crystal & case & theory & remark & result \\
\hline
W at the Σ5 (210)[001] symmetric tilt grain boundary in fcc Cu & substituting on the most compressed Cu site, one solute atom per 0.86 nm² & DFT-r2SCAN & this method missed its lab check & segregation energy from a substitutional site in bulk Cu (negative if bound) -0.08 eV \\
interfacial Cl in the Cu(111)/Ti-TiN(111) coincidence interface (Ti-terminated TiN) & one solute atom per 0.66 nm², matched at 4:3 surface cells, rotated by 30°, TiN strained by -2.4% and -2.4% & RPBE & not checked against measurements; an idealized interface, with no sites tried inside the TiN & segregation energy from a substitutional site in bulk Cu (negative if bound) (most stable site) -1.01 eV \\
manganese at the coincidence-lattice interface of copper (111) with the oxygen-terminated (0001) face of α-quartz SiO$_{2}$ & one solute atom per 0.66 nm², matched at 4:1 surface cells, rotated by 0°, SiO2 strained by 2.8% and 2.8% & RPBE & not checked against measurements; an idealized interface, with no sites tried inside the SiO2 & segregation energy from a substitutional site in bulk Cu (negative if bound) (most stable site) -1.00 eV \\
rhenium at the coincidence-lattice interface of copper (111) with the (0001) face of β-phase Si$_{3}$N$_{4}$ & substituting on the most open Cu site, one solute atom per 0.50 nm², matched at 9:1 surface cells, rotated by 0°, Si3N4 strained by -0.3% and -0.3% & DFT-r2SCAN & not checked against measurements; an idealized interface, with no sites tried inside the Si3N4 & segregation energy from a substitutional site in bulk Cu (negative if bound) 0.54 eV \\
Bi at the coincidence interface of Cu(111) with bcc Ta(110) & one solute atom per 0.78 nm², matched at 14:10 surface cells, rotated by 10.2°, Ta strained by 3.1% and -2.7% & DFT-PBEsol & not checked against measurements; an idealized interface, with no sites tried inside the Ta & segregation energy from a substitutional site in bulk Cu (negative if bound) (most stable site) -0.60 eV \\
Mg at the coincidence interface of Cu(111) with Ta-terminated WC-type TaN(0001) & one solute atom per 0.66 nm², matched at 4:3 surface cells, rotated by 30°, TaN strained by -0.6% and -0.6% & DFT-r2SCAN & not checked against measurements; an idealized interface, with no sites tried inside the TaN & segregation energy from a substitutional site in bulk Cu (negative if bound) (most stable site) -0.03 eV \\
S segregated to the coincidence interface between Cu(111) and Al-terminated wurtzite AlN(0001) & substituting for Cu 1.3 Å from the interface plane, one solute atom per 0.72 nm², matched at 13:9 surface cells, rotated by 13.9°, AlN strained by -2.2% and -2.2% & DFT-r2SCAN & not checked against measurements; an idealized interface, with no sites tried inside the AlN & segregation energy from a substitutional site in bulk Cu (negative if bound) -1.38 eV \\